Compound & Space group & System & Method & Result \\
\hline
Sc5Pd4Si6 & Immm & - & r2SCAN & bulk modulus 132 GPa \\
LaCoN3 & P21/c & - & r2SCAN & density 6.12 g/cm³; energy above competing phases 71 meV/atom; cohesive energy 5.18 eV/atom \\
monoclinic AgPtO2 & P2/m & temperature: 300 & Boltzmann equation in PET-OMAD, on a structure that the potential relaxed and DFT didn't & share of the lattice thermal conductivity that is tunnelling between modes at 300 K by the Boltzmann equation in a learned potential 2.16 %; share of the heat-carrying phonons' scattering that is by four-phonon collisions at 300 K by the Boltzmann equation in a learned potential 15.4 %; free path beyond which half of the heat is carried at 300 K by the Boltzmann equation in a learned potential 13.2 nm; lattice thermal conductivity along a at 300 K by the Boltzmann equation in a learned potential 2.89 W/(m K); lattice thermal conductivity along b at 300 K by the Boltzmann equation in a learned potential 12.89 W/(m K); lattice thermal conductivity along c at 300 K by the Boltzmann equation in a learned potential 6.20 W/(m K) \\
hexagonal perovskite RbMgH3 & P6_3/mmc & - & r²SCAN with independent particles and HSE06's gap, at long wavelengths & long-wave birefringence by independent particles 0.002; long-wave refractive index by independent particles 1.79 \\
cubic ReTeSe & F-43m & - & Boltzmann equation in r²SCAN+rVV10 & share of the lattice thermal conductivity that is tunnelling between modes at 300 K by the Boltzmann equation in r2SCAN 0.75 %; ratio of the best direction's lattice thermal conductivity to the worst's at 300 K by the Boltzmann equation in r2SCAN 1.00; lattice thermal conductivity in its worst direction at 300 K by the Boltzmann equation in r2SCAN 10.71 W/(m K); mean width of the phonons, as a share of their frequency, at 300 K by the Boltzmann equation in r2SCAN 0.28 %; mean lattice thermal conductivity at 300 K by the Boltzmann equation in r2SCAN 10.71 W/(m K) \\
trigonal LiPdBi2 & P-3m1 & - & r2SCAN & net moment 0.00 μB/atom \\
wurtz-stannite Li2CdSnS4 & - & - & r²SCAN+rVV10 & lowest optical vibration 42 cm⁻¹; highest vibration at Γ, with the longitudinal shift 430 cm⁻¹ \\
orthorhombic AgZnGaTe3 & C222_1 & - & r2SCAN & electronic permittivity by r2SCAN 9.32 \\
tetragonal ordered In0.25Ga0.75Te & I422 & - & r2SCAN & net moment 0.00 μB/atom \\
trigonal HgAs2O6 & P-31m & start: HSE06 & G0W0@HSE06 & least direct gap by G0W0 from HSE06 4.37 eV; excess of the least direct gap over the band gap by G0W0 from HSE06 0.77 eV \\
orthorhombic PON(101) slab & I2_12_12_1 & - & r²SCAN+rVV10 & surface energy 1.53 J/m2 \\
Sr2GeO4 & I4/mmm & - & r2SCAN & lattice thermal conductivity along a at 300 K by the Boltzmann equation in r2SCAN 10.28 W/(m K); lattice thermal conductivity along b at 300 K by the Boltzmann equation in r2SCAN 10.28 W/(m K); lattice thermal conductivity along c at 300 K by the Boltzmann equation in r2SCAN 8.40 W/(m K); free path beyond which half of the heat is carried at 300 K by the Boltzmann equation in r2SCAN 46.1 nm; mean lattice thermal conductivity with one isotope of each element at 300 K by the Boltzmann equation in r2SCAN 9.71 W/(m K); share of the heat-carrying phonons' scattering that is by four-phonon collisions at 300 K by the Boltzmann equation in r2SCAN 4.9 % \\